First-principles data

Task: estimate the harmonic transition-state theory on optB88-vdW//rev-vdW-DF2 result for HCOOH(a) → COOH(a) + H(a) on the Ru(0001) facet (remark: the same calculation in rev-vdW-DF2 missed its lab check on barriers).
Answer: log10 of the forward rate constant in s⁻¹ (200 °C) 9.6, log10 of the forward rate constant in s⁻¹ (300 °C) 10.1, log10 of the forward rate constant in s⁻¹ (400 °C) 10.4, log10 of the backward rate constant in s⁻¹ (300 °C, per site at unit coverages) 4.1 and log10 of the reaction probability per collision from the gas (300 °C) -0.1

Task: estimate the harmonic transition-state theory on r²SCAN+rVV10//rev-vdW-DF2 result for the H-elimination step cyclo[CH2CHCHCHCHCHCHCH]* → cyclo[CHCHCHCHCHCHCHCH]* + H* on an Cu(111) slab (remark: the same calculation in rev-vdW-DF2 missed its lab check on barriers).
Answer: log10 of the forward rate constant in s⁻¹ (200 °C) 5.1, log10 of the forward rate constant in s⁻¹ (300 °C) 6.6, log10 of the forward rate constant in s⁻¹ (400 °C) 7.7 and log10 of the backward rate constant in s⁻¹ (300 °C, per site at unit coverages) 3.0